| compound | space group | case | theory | result |
|---|---|---|---|---|
| wurtzite zinc monoxide | - | substitutional Cu on the Zn site neighboring substitutional N on the O site, charge -1, spin 1/2, about C3v symmetry, nucleus: Zn with 1 N at 1.92 Å and 3 O at 2.01 to 2.03 Å, 3.09 Å from the atom with the most spin, mean of 3 alike | hybrid DFT (HSE06) | quadrupole coupling eQVzz/h of ⁶⁷Zn -24.6 MHz; field-gradient asymmetry η 0.26; net spin on the atom (in its Voronoi cell) 0.007 electrons; net s spin on the atom (in its PAW sphere) -0.001 electrons; net d spin on the atom (in its PAW sphere) 0.005 electrons |
| InGaZnO4 (indium gallium zinc oxide) | P2/m | substitutional Re on the Ga site, Ga and Zn ordered in rows, charge +2, spin 1, about Cs symmetry, nucleus: Zn with 4 O at 1.93 to 2.07 Å, 3.29 Å from the atom with the most spin, mean of 2 alike | DD-PBE0 on HSE06 geometries | quadrupole coupling eQVzz/h of ⁶⁷Zn 14.6 MHz; net spin on the atom (in its Voronoi cell) 0.005 electrons |